DFT results

* nickel monosilicide (Pnma, #62), Ir_Si: RPBE (remark: not checked against measurements) ΔEf relative to the most stable Ir site (Ni-rich limit set by E_f = 0 for a native defect) 1.28 eV, ΔEf relative to the most stable Ir site (Si-rich limit set by E_f = 0 for a native defect) 5.02 eV, formation energy relative to the most stable Ir site, at the midpoint of the chemical potential range 3.15 eV